| Crystal | Symmetry | System | Functional | Remark | Result |
|---|---|---|---|---|---|
| CuAl2 | I4/mcm | C trapped at a vacancy of Cu, C next to 5 Al | r²SCAN | rough, from a coarse k-mesh | trace of the relaxation volume tensor 0.8 Å3 |
| amorphous InGaZnO4 (cooled at 270 K/ps) | - | Zn atom (bonded to 4 O; 3.42 Å from the defect) at interstitial H (charge +1; as a hydroxyl; nearest metals Zn at 2.3 Å, In at 2.6 Å, Ga at 2.6 Å, Zn at 2.7 Å and In at 3.0 Å) | LAK on r²SCAN geometries | such values missed their lab check; a learned potential made the glass | ⁶⁷Zn C_Q -22.7 MHz |
| 3C-carborundum | #216 | Zn substituting for C (ZnC), charge state +4, Zn relaxed off-center, resembling an interstitial–vacancy pair, free-carrier scattering neglected | PBEsol (partly with r²SCAN force constants) + T-matrix and Boltzmann transport | the same calculation in r2SCAN missed its lab check on dopants that give free carriers; the defect's scattering is probably a little low; may not be converged in the phonon mesh; from a small supercell, whose images affect the defect strongly | critical defect density n_c for a 10% loss of lattice thermal conductivity (LTC) at room temperature 1.6e+18 cm⁻³; critical defect density n_c for a 50% loss of lattice thermal conductivity (LTC) at room temperature 3e+19 cm⁻³ |
| gallium mononitride | #186 | Bi_N at the (11-20) prismatic stacking fault, 1/2[1-101] shift, net charge 0 in units of the elementary charge | r²SCAN | not checked against measurements | segregation energy at the site closest to the fault plane (negative = bound) -1.330 eV |